Computed values

compound	symmetry	functional	result
LiY6Al3S14	P3	HSE06 hybrid DFT	calculated Eg^dir 3.76 eV
KMo2O4	P-1, No. 2	HSE06 hybrid DFT	calculated Eg^dir 1.58 eV; density ρ 5.09 g/cc; decomposition energy ΔEd (compound minus competing phases) 24 meV per atom
Ca2AgO3	P-1, No. 2	HSE06 hybrid DFT	calculated Eg^dir 1.91 eV; calculated Eg^SOC 1.83 eV; density ρ 4.73 g/cc; decomposition energy ΔEd (compound minus competing phases) 46 meV per atom
La2MgTiO6	P21/c	HSE06 hybrid DFT	calculated Eg^dir 4.94 eV